When the gas-phase dissociative electron attachment e⁻ + PdMe2(PMe3) → PdMe(PMe3)⁻ + CH3 is calculated with r²SCAN-D4//ωB97X-D3(BJ) (remark: not checked against measurements), the thermochemical reaction threshold ΔE(0 K) is 0.54 eV.
We ran r²SCAN-D4//ωB97X-D3(BJ) on the gas-phase dissociative ionization e⁻ + NbCl5(thf) → NbCl4(thf) + Cl⁺ + 2 e⁻ (thf: tetrahydrofuran) (remark: not checked against measurements) and found that its thermochemical reaction threshold ΔE(0 K) is 16.16 eV.
When the gas-phase dissociative electron attachment e⁻ + VCp(OH) → V(OH)⁻ + Cp is calculated with ωB97M-V//ωB97X-D3(BJ) (remark: not checked against measurements), the thermochemical reaction threshold ΔE(0 K) is 3.83 eV.
When the gas-phase dissociative electron attachment e⁻ + Mg(OH)(OtBu) → Mg(OtBu)⁻ + OH is calculated with CCSD(T)//ωB97X-D3(BJ) (remark: not checked against measurements), the thermochemical reaction threshold ΔE(0 K) is 3.41 eV.
When the gas-phase dissociative electron attachment e⁻ + NbF5(NHMe2) → NbF4(NHMe2)⁻ + F is calculated with r²SCAN-D4//ωB97X-D3(BJ) (remark: not checked against measurements; a ground state's spin is unsure), the thermochemical reaction threshold ΔE(0 K) is 5.27 eV.
When the gas-phase ion-pair formation e⁻ + SeMe(NEt2) → SeMe⁻ + NEt2⁺ (rearranged) + e⁻ is calculated with B2GP-PLYP-D3(BJ)//ωB97X-D3(BJ) (remark: not checked against measurements), the thermochemical reaction threshold ΔE(0 K) is 5.41 eV.
When the gas-phase ion-pair formation e⁻ + Co(CO)2(NO)(NCMe) → Co(CO)2(NCMe)⁺ (rearranged) + NO⁻ + e⁻ (NCMe: acetonitrile) is calculated with ωB97M-V//ωB97X-D3(BJ) (remark: not checked against measurements; spin-contaminated), the thermochemical reaction threshold ΔE(0 K) is 7.02 eV.
When the gas-phase ion-pair formation e⁻ + CoCp(NCMe) → Co(NCMe)⁺ + Cp⁻ + e⁻ (NCMe: acetonitrile) is calculated with PBE0-D3(BJ)//ωB97X-D3(BJ) (remark: not checked against measurements; a ground state's spin is unsure), the thermochemical reaction threshold ΔE(0 K) is 7.58 eV.
When the gas-phase dissociative electron attachment e⁻ + La(NH2)(OEt)2 → La(NH2)(OEt) + OEt⁻ is calculated with PBE0-D3(BJ)//ωB97X-D3(BJ) (remark: not checked against measurements), the thermochemical reaction threshold ΔE(0 K) is 2.98 eV.
We ran PBE0-D3(BJ)//ωB97X-D3(BJ) on the gas-phase dissociative electron attachment e⁻ + Ru(CO)(tBu-dad) → Ru(tBu-dad)⁻ + CO (tBu-dad: 1,4-di-tert-butyl-1,4-diazabutadiene) (remark: not checked against measurements; a ground state's spin is unsure) and found that its thermochemical reaction threshold ΔE(0 K) is 2.02 eV.
We ran CCSD(T)//ωB97X-D3(BJ) on the gas-phase dissociative electron attachment e⁻ + MoMeCl5 → MoMeCl4⁻ + Cl (remark: not checked against measurements; a large triples correction) and found that its thermochemical reaction threshold ΔE(0 K) is -2.36 eV.
We ran CCSD(T)//ωB97X-D3(BJ) on the gas-phase ion-pair formation e⁻ + InMe2(SiCl3) → InMe(SiCl3)⁺ + CH3⁻ + e⁻ (remark: not checked against measurements) and found that its thermochemical reaction threshold ΔE(0 K) is 8.97 eV.